1. amorphous In-Ga-Zn-O (In:Ga:Zn = 5:1:3), O atom (bonded to 4 In; 2.43 Å from the defect) at an O vacancy (charge +2; the missing O was bonded to 2 In and 2 Zn; nearest metals Zn at 2.4 Å, In at 2.6 Å, Zn at 2.6 Å, In at 2.7 Å and In at 3.3 Å): r2SCAN (remark: not checked against measurements; a learned potential made the glass; includes a lasting rearrangement of the glass; without the cell's charged background, about 0.2 eV higher per unit of positive charge; with the core hole its sign may differ) ΔE_B(O 1s, initial state) with respect to the pristine-film O average 0.15 eV, initial-state contribution to the O 1s binding energy shift, referenced to the same atom with no defect present 0.23 eV